First-principles data

When an O atom (bonded to 1 In, 1 Ga and 1 Zn; 3.20 Å from the defect) at interstitial H (charge +1; as a hydroxyl; nearest metals Ga at 2.3 Å, Ga at 2.6 Å, In at 2.8 Å, In at 3.1 Å and In at 3.1 Å) in non-crystalline InGaZnO4 formed by cooling at 3 kelvin per picosecond is calculated with HSE06 on r²SCAN geometries (remark: such values missed their lab check; a learned potential made the glass), the ¹⁷O NMR quadrupolar coupling parameter C_Q is 4.83 MHz.